Simulation summary

crystal	symmetry	case	theory	remark	²⁵Mg isotropic hyperfine coupling constant [MHz]	b(²⁵Mg) = (A∥ − a)/2 [MHz]
wurtzite AlN	P63mc	Mg on Al's site next to Mg on Al's site, charge -1, spin 1/2, about Cs symmetry, nucleus: Mg with 4 N at 2.00 to 2.07 Å, part of the defect, 2.07 Å from the atom with the most spin	PBEsol on HSE06 geometries	the isotropic part lacks core polarization	3.28	-0.85
magnesium oxide	-	mercury atom occupying a magnesium lattice site, charge +2, spin 1, about Oh symmetry, nucleus: Mg with 6 O at 2.03 to 2.13 Å, 4.29 Å from the atom with the most spin, mean of 6 alike	DD-PBE0 on HSE06 geometries	the isotropic part lacks core polarization	-0.07	-0.28
alpha-alumina	-	magnesium–fluorine defect pair (Mg$_{\mathrm{Al}}$–F$_{\mathrm{O}}$), charge +1, spin 1/2, about C1 symmetry, nucleus: Mg with 1 F at 1.93 Å and 5 O at 1.93 to 2.22 Å, part of the defect, 2.22 Å from the atom with the most spin	DD-PBE0 on HSE06 geometries	HSE06, which gave the structure, may spread the hole too far; the isotropic part lacks core polarization	2.44	-0.61
beta-Ga2O3	C2/m	Mg on Ga's site next to Zn on Ga's site, charge -1, spin 1/2, on the Ga site with 4 O at a mean 1.84 Å and the Ga site with 6 O at a mean 2.00 Å, about C1 symmetry, nucleus: Mg with 6 O at 2.01 to 2.14 Å, part of the defect, 2.07 Å from the atom with the most spin	r2SCAN on HSE06 geometries	the isotropic part lacks core polarization	2.14	-0.20